Formula  Space group  Functional  Remark  net spin moment [μ_B/atom]
Ti3VC4  R-3m  DFT-r2SCAN  -  0.0
Mn3NiP2  P-62m  DFT-r2SCAN  the magnetic order is undecided  0.8
Pt  Fm-3m  DFT-PBEsol  -  0.0
Nd2Te4O11  C2/c  DFT-HSE06  4f moments left out  0.0
TlPO4  Cmcm  r2SCAN+rVV10  -  0.0
BaGa2GeSe6  P1  r2SCANh  -  0.0
LiBC  P63/mmc  DFT-r2SCAN  -  0.0
MgIn2F8  C2/m  r2SCAN+rVV10  -  0.0